{"formula": "anatase titania", "sg": "I41/amd, No. 141", "case": "Cr atom occupying a Ti lattice site, charge -1, spin 3/2, about D2d symmetry, nucleus: O with 2 Ti at 1.90 to 1.91 Å and 1 Cr at 1.98 Å, 1.98 Å from the atom with the most spin, mean of 2 alike", "xc": "DD-PBE0 on HSE06 geometries", "isotropic ¹⁷O hyperfine coupling a [MHz]": 1.46, "axial ¹⁷O hyperfine coupling b (A∥ = a + 2b) [MHz]": 1.25, "quadrupole coupling eQVzz/h of ¹⁷O [MHz]": 1.88, "net spin on the atom (in its Voronoi cell) [electrons]": 0.017}
{"formula": "additional platinum atom in the amorphous W39Si23N38 matrix", "case": "atom relaxed after insertion at the largest voids, unweighted mean over sites", "xc": "PBEsol on r²SCAN geometries", "remark": "the same calculation in r2SCAN missed its lab check; a learned potential made the glass; single hops understate the barrier to diffusion", "barrier of the easiest single hop [eV]": 1.54, "solution energy at the easiest hop's saddle (against bulk Pt) [eV]": 1.49}
{"formula": "magnesium aluminum oxide", "sg": "Fd-3m, No. 227", "case": "spinel, uniaxial-stress tension along [110]", "xc": "DFT-r2SCAN", "strain energy (at 15% tensile strain) [meV/atom]": 128.9}
{"formula": "Si40O70 model of amorphous SiOₓ with x = 1.75", "case": "reaction Si-Si + H2 → Si-H + H-Si of one molecule with one Si-Si bond, a 2.37-Å bond chosen so that both the transition state and the product are low in energy, with 3 O and 1 Si on the attacked Si and 3 O and 1 Si on the leaving Si at 107°, 110° and 112° to the bond", "xc": "rev-vdW-DF2 on r²SCAN+rVV10 geometries", "remark": "barely checked against measurements; the glass is a bond-switching model; other bonds change too; probably about 0.2 eV too low, to judge by coupled cluster on molecules", "transition-state energy (relative to the free gas and the empty glass) [eV]": 2.35, "activation barrier (from the molecule's lowest state beside the bond) [eV]": 2.46}
{"formula": "reaction MoHCp2* → MoH(Cp)* + (Cp)* on Mo(111)", "xc": "optB88-vdW//rev-vdW-DF2", "remark": "the same calculation in rev-vdW-DF2 missed its lab check; an adsorbate's ring lies on the surface, and has nearly left its metal", "activation barrier from the adsorbed reactant [eV]": 0.38}
{"formula": "gaseous MgCp(OtBu)", "case": "name: (tert-butoxo)(cyclopentadienyl)magnesium", "xc": "binary-encounter-Bethe (BEB) theory on G0W0 levels//ωB97X-D3(BJ)", "remark": "this method missed its lab check", "peak total electron-impact ionization cross section [Å²]": 28.3}
{"formula": "amorphous SiO2 with a surface Si-CH3 density of 4.1 nm⁻²", "case": "etch step (*O)2Si(CH3)2 + HF(g) + NH3(g) → (*O)SiF(CH3)2 + *OH + NH3(g) (HF breaking the Si-O back bond, with NH3 as the proton's relay), 1.45 nm² slab cell, reaction at the Si with starting bonds of 1.64 and 1.65 Å to O and 1.84 and 1.85 Å to C, of which the 1.64 Å one is cleaved", "xc": "r²SCAN+rVV10", "remark": "not checked against measurements; one patch of a glass that a learned potential made; one site of one small amorphous model", "co-adsorption energy of both molecules before reaction (negative if bound) [eV]": -1.23, "reaction energy (from the separated reactants to the separated products, at the best site found) [eV]": -1.26}
{"formula": "cassiterite (stannic oxide)", "case": "Pd atom occupying a Sn lattice site, ground-state configuration in each charge state", "xc": "DFT-HSE06", "remark": "not checked against measurements", "relaxation volume (charge 0) [Å³]": -4.8, "slope of the formation energy with tensile biaxial strain in the (001) plane (charge 0) [meV/%]": 78, "slope of the formation energy with tensile strain under uniaxial stress along [100] (charge 0) [meV/%]": 16}
{"formula": "gaseous SnMe2(NH2)", "case": "name: amidodimethyltin", "xc": "binary-encounter-Bethe (BEB) theory on Hartree-Fock orbitals with an ωB97M-V threshold", "remark": "this method missed its lab check", "peak total electron-impact ionization cross section [Å²]": 12.8}
{"formula": "the reaction NiCl2* → NiCl* + Cl* on Al/Ni-terminated NiAl(110) precovered with 22.4 Ni per nm²", "case": "0.94 nm² cell", "xc": "harmonic transition-state theory on optB88-vdW//rev-vdW-DF2", "remark": "the same calculation in rev-vdW-DF2 missed its lab check on clean surfaces' barriers; the surface itself rearranges; the layer rearranges into a higher form than its reference, and a lower one may exist; an adsorbed state may be short-lived; the layer rearranges into a lower form than its reference; the saddle has no imaginary mode on a rigid slab; the program warned about an electronic state; the saddle is mainly another motion than the bond's breaking", "log10 of the backward rate constant in s⁻¹ (300 °C, per site at unit coverages)": 6.9}
{"formula": "hydroxylated (-111) face of monoclinic-phase ZrO2 bearing 4.5 bridging OH groups per square nanometer", "case": "C atom (bonded to 2 H, C and Ga; C-C 1.52 Å, C-Ga 2.03 Å) of intact adsorbed GaEt3, adsorption density 0.75 nm⁻²", "xc": "HSE06 ΔSCF on r²SCAN+rVV10 geometries", "remark": "its lab check passed, but had no case like this; a bond of the surface opens", "core-level C 1s binding energy (from the vacuum level of the adsorbate-free surface, calibrated to one measured line) [eV]": 288.39}
{"formula": "reaction Hf(NH3)CpCl3* → Hf(HCl)(NH2)CpCl2* on Hf/N-terminated HfN(100)", "xc": "r²SCAN+rVV10//rev-vdW-DF2", "remark": "the same calculation in rev-vdW-DF2 missed its lab check; an adsorbate's ring lies on the surface, and has nearly left its metal; the barrier may be far too high, as the path may not begin at the reactant's lowest pose; a reactant or product has no intact minimum; further bonds break past the saddle", "activation barrier from the adsorbed reactant [eV]": 2.25}
{"formula": "a-In-Zn-O (cation ratio In:Zn = 1:1)", "case": "O atom (bonded to 2 In and 2 Zn at 2.00 to 2.16 Å), sample 5, generated by quenching, no defect introduced", "xc": "LAK on r²SCAN geometries", "remark": "such values missed their lab check; a learned potential made the glass", "quadrupole coupling C_Q of ¹⁷O [MHz]": 2.78}
{"formula": "the gas-phase insertion Mo((CH3)3CN)2Cl2 + SiF2 → Mo((CH3)3CN)2(SiClF2)Cl", "xc": "collision theory for hard spheres 5 Å across", "remark": "not checked against measurements; no saddle was found, and the real rate may be far lower; may be far slower at low pressure", "log10 of an upper bound on the rate constant in cm³ molecule⁻¹ s⁻¹ (100 °C, high-pressure limit)": -9.5, "log10 of an upper bound on the rate constant in cm³ molecule⁻¹ s⁻¹ (200 °C, high-pressure limit)": -9.5, "log10 of an upper bound on the rate constant in cm³ molecule⁻¹ s⁻¹ (300 °C, high-pressure limit)": -9.4, "log10 of an upper bound on the rate constant in cm³ molecule⁻¹ s⁻¹ (400 °C, high-pressure limit)": -9.4}
{"formula": "Ni at the coincidence boundary between Ru (0001) and WC-prototype TaN (0001) terminated by Ta", "case": "1.01 nm² of interface per solute atom, surface cell ratio 16:13, relative rotation 13.9°, residual TaN strain 2.2% / 2.2%", "xc": "DFT-r2SCAN", "remark": "not checked against measurements; an idealized interface, with no sites tried inside the TaN; the host has moments that may be an artifact; the conductor would break within itself first", "free-surface segregation energy from a substitutional site in bulk Ru (negative if bound) (solute on the TaN fracture surface) [eV]": -0.79}
{"formula": "Si(111), with one H on each top Si atom, after 7.8 exchanges per nm² of H for F", "case": "one impact of a neutral 50 eV Ar atom, incident along the normal, on a line that passes 1.72 Å from F 1.6 Å above the top and 1.72 Å from Si at the top, slab at 0 K", "xc": "r²SCAN+rVV10 on r²SCAN geometries", "remark": "not checked against measurements; the slab is thin for this impact; one trajectory, not a mean", "lasting energy change (of the relaxed slab holding the Ar and whatever left it, at rest, over the untouched slab and the free projectile) [eV]": 17.04}
{"formula": "amorphous Al2O3 on cubic bixbyite In2O3(001)", "case": "Mg on In's site with added H (charge 0; 3.8 Å into the bixbyite In2O3 from the interface; nearest its centre are H at 1.1 Å, Mg at 1.1 Å and O at 1.4 Å) in a stack", "xc": "PBEsol on HSE06 geometries", "remark": "atoms' shifts narrowly missed their lab check; one small model of the interface", "initial-state O 1s binding-energy shift caused by the defect (one atom 1.4 Å from the defect's centre) [eV]": 0.57, "initial-state O 1s binding-energy shift caused by the defect (one atom 1.7 Å from the defect's centre) [eV]": -0.22, "initial-state O 1s binding-energy shift caused by the defect (mean over 2 atoms 2.6 Å from the defect's centre) [eV]": -0.41, "initial-state O 1s binding-energy shift caused by the defect (one atom 2.7 Å from the defect's centre) [eV]": -0.20, "initial-state O 1s binding-energy shift caused by the defect (one atom 2.9 Å from the defect's centre) [eV]": -0.35, "initial-state In 3d binding-energy shift caused by the defect (one atom 3.3 Å from the defect's centre, the lower in value of 2 sorts there) [eV]": -0.03}
{"formula": "amorphous form of In2O3", "case": "O atom (bonded to 4 In; 2.98 Å from the defect) at an O vacancy with one H 2.5 Å away (charge -1; as H on metal; the missing O was bonded to 3 In; the metals nearest to the vacant site are In at 1.7 Å, In at 2.0 Å, In at 2.5 Å, In at 3.3 Å and In at 4.0 Å)", "xc": "DFT-r2SCAN", "remark": "not checked against measurements; a learned potential made the glass; it may ionize in a larger cell; metals trap two of the electrons, and in HSE06 such forms are almost never as stable as charge +1; without the cell's charged background, about 0.2 eV higher per unit of positive charge; with the core hole its sign may differ", "initial-state O 1s binding-energy shift (relative to its element's mean in the defect-free film) [eV]": 0.12, "initial-state O 1s binding-energy shift (relative to the same atom without the defect) [eV]": 0.14}
{"formula": "gallium(III) phosphide", "case": "Pt interstitial defect", "xc": "DFT-HSE06", "remark": "a lower state may be missing; this method missed its lab check on levels", "emission width at 300 K (electron capture at charge +1) [eV]": 0.28}
{"formula": "a-Ga-Zn-O (cation ratio Ga:Zn = 2:1)", "case": "O atom (bonded to 2 Ga and 1 Zn; 3.94 Å from the defect) at interstitial H (charge +1; as a hydroxyl; nearest metals Ga at 2.3 Å, Zn at 2.6 Å, Zn at 2.6 Å, Ga at 3.1 Å and Zn at 3.1 Å)", "xc": "DFT-r2SCAN", "remark": "such values missed their lab check; a learned potential made the glass", "quadrupole coupling C_Q of ¹⁷O [MHz]": -4.45, "field-gradient asymmetry η": 0.70}
{"formula": "W occupying an Al site at the coincidence-site-lattice Σ3 (112)[1-10] symmetric tilt boundary in L1_2 Al3Sc", "case": "1 solute atom per 1.64 nm²", "xc": "RPBE", "remark": "not checked against measurements; the solute relaxes over 1 Å off that site", "segregation energy from a substitutional site in bulk Al3Sc (negative if bound) (most stable site) [eV]": -0.45}
{"formula": "amorphous 10:1:1 indium-gallium-zinc oxide", "case": "In atom (bonded to 5 O; 3.55 Å from the defect) at an O vacancy holding one H (charge +1; as H on metal; the missing O was bonded to 3 In and 1 Ga; nearest metals Ga at 1.9 Å, In at 2.3 Å, In at 2.5 Å, In at 2.8 Å and In at 3.5 Å)", "xc": "LAK on r²SCAN geometries", "remark": "such values missed their lab check, which had only other elements; a learned potential made the glass", "quadrupole coupling C_Q of ¹¹⁵In [MHz]": -353}
{"formula": "loss of one H atom from adsorbed HCOOH to the Ir(111) surface, leaving HCOO* and H*, at a PF3 precoverage of 2.9 per nm²", "case": "supercell area of 1.03 nm²", "xc": "r²SCAN+rVV10//rev-vdW-DF2", "remark": "not checked against measurements", "reaction energy (each species adsorbed separately) [eV]": -0.72}
{"formula": "bare β-Si3N4(0001)", "case": "C atom (in C6H18N3Ti; bonded to 3 H and N; one of 6 alike) of reacted Ti(NMe2)4 (split into C6H18N3Ti (on N and Si) and C2H6N (on Si)), coverage 0.67 per nm²", "xc": "r²SCAN on r²SCAN+rVV10 geometries", "remark": "the surface is metastable, as it has a lower form; other products may be lower", "Bader charge of C (ground state) [e]": 0.28, "Bader charge of C (with the core hole, counting its charge) [e]": -0.81, "adsorbate's gain of Bader electrons with the core hole (which overstates the charge transfer)": 0.19, "range of the initial-state C 1s shifts over the like atoms (highest less lowest) [eV]": 0.67}